Crystal  Space group  System  Functional  Remark  Result
YNi4Ge  Cmmm, #65  -  PET-OMat-S (machine-learned potential)  -  highest zone-centre vibration of the computed cell 306.4 cm⁻¹
Rb2Na2HgAs2  R-3m  on the lattice of K2Na2HgAs2  DFT-LDA  -  lowest optical phonon at the zone centre (negative if imaginary) 22.12 cm⁻¹
CaMg2Sb2  P-3m1, #164  under 8 GPa  PET-OMAD-S (machine-learned potential)  without LO-TO splitting  highest zone-center phonon 289 cm⁻¹
Ca2MgAsSb  Cmc21, #36  under 6 GPa  DFT (PBEsol)  -  volume 24.0 Å³ per atom
ordered Mg0.5Zn0.5S0.875Se0.125  P3m1, #156  -  r²SCAN+SOC  -  hole mass (harmonic mean over directions) 0.686 m_e
Ba2IrO4  I4/mmm, #139  +1% biaxial strain parallel to (110), zero out-of-plane strain  DFT (PBEsol)  without LO-TO splitting  highest zone-center phonon 570 cm⁻¹
K2TeS2  Cmc21, #36  -  DFT-LDA  -  volume 26.5 Å³ per atom
SrCaMgPAs  Cmc21, #36  -  r²SCAN+rVV10  doubtful: it includes the strain energy of another functional's geometry  formation energy -1.28 eV per atom